Simulation summary

* clean ruthenium (0001) surface, RuO4 adsorbed on a full inhibitor layer of hexafluoroacetylacetone (enol) (bound by Hhfac → C5HO2F6* + ½ H2; 2.5 per nm²), surface cell area 1.57 nm²: r²SCAN+rVV10 (remark: it binds more strongly between the inhibitors) closest Ru···F contact, Ru of the molecule to F of an inhibitor 3.27 Å, h(Ru) of the precursor above the uppermost heavy atom of the unperturbed layer 1.0 Å, net Bader charge on the adsorbed molecule -0.14 e